Simulation summary

tetragonal ZnSbP [P41212, tetragonal]; r²SCAN; total magnetic moment per atom 0.0 Bohr magnetons per atom
β-MoB [Cmcm]; r²SCAN; total magnetic moment per atom 0.0 Bohr magnetons per atom
rhombohedral Pt3InSn [R-3m, rhombohedral]; r²SCAN; total magnetic moment per atom 0.0 Bohr magnetons per atom
tetragonal Hg4Al2GeTe5Br8 [I-4, tetragonal]; r2SCAN+rVV10; total magnetic moment per atom 0.0 Bohr magnetons per atom
trigonal ScInTeO6 [P321, trigonal]; r2SCAN+rVV10; total magnetic moment per atom 0.0 Bohr magnetons per atom
Na2FeAlO4 [P21]; r2SCAN+U; total magnetic moment per atom 0.0 Bohr magnetons per atom
CrB [Cmcm]; r²SCAN; total magnetic moment per atom 0.0 Bohr magnetons per atom
orthorhombic ZrTiSi [Fmmm, orthorhombic]; r²SCAN; total magnetic moment per atom 0.0 Bohr magnetons per atom
hexagonal Nb7C3 [P63, hexagonal]; r²SCAN; total magnetic moment per atom 0.0 Bohr magnetons per atom
AuCu3-type LuGa3; r²SCAN; total magnetic moment per atom 0.0 Bohr magnetons per atom
orthorhombic magnesium germanium nitride [Pna21, orthorhombic]; r2SCAN+rVV10; total magnetic moment per atom 0.0 Bohr magnetons per atom
trigonal NaLiSi4N6 [P31, trigonal]; r²SCAN; total magnetic moment per atom 0.0 Bohr magnetons per atom
Sr5Cd3Sb3F7 [P4/nmm]; r2SCAN+rVV10; total magnetic moment per atom 0.0 Bohr magnetons per atom
Ti5Zn2GaN2 [P-6m2]; r²SCAN (remark: the magnetic order is undecided); total magnetic moment per atom 0.0 Bohr magnetons per atom
orthorhombic Hf3N2 [Immm, orthorhombic]; r2SCAN+rVV10; total magnetic moment per atom 0.0 Bohr magnetons per atom
Ca2MgP2 [Cmc21]; r²SCAN; total magnetic moment per atom 0.0 Bohr magnetons per atom
tetragonal La2Zr2Cu2O [I4/mmm, tetragonal]; r²SCAN; total magnetic moment per atom 0.0 Bohr magnetons per atom
tetragonal V5Ni4P4 [I4/m, tetragonal]; r²SCAN; total magnetic moment per atom 0.0 Bohr magnetons per atom
hexagonal NiTa2N3 [P63/mcm, hexagonal]; r²SCAN (remark: the magnetic order is undecided); total magnetic moment per atom 0.3 Bohr magnetons per atom
tetragonal Ca4PtSn3 [P4/mmm, tetragonal]; GGA-PBEsol; total magnetic moment per atom 0.0 Bohr magnetons per atom
tetragonal Be2HfF8 [I41/acd, tetragonal]; r²SCAN; total magnetic moment per atom 0.0 Bohr magnetons per atom
tetragonal Ir4Be3Si [I4/mmm, tetragonal]; r²SCAN; total magnetic moment per atom 0.0 Bohr magnetons per atom
monoclinic Mo2Be3B2 [C2/m, monoclinic]; r²SCAN; total magnetic moment per atom 0.0 Bohr magnetons per atom
hexagonal Lu6CuSn2 [P-62m, hexagonal]; r2SCAN+rVV10; total magnetic moment per atom 0.4 Bohr magnetons per atom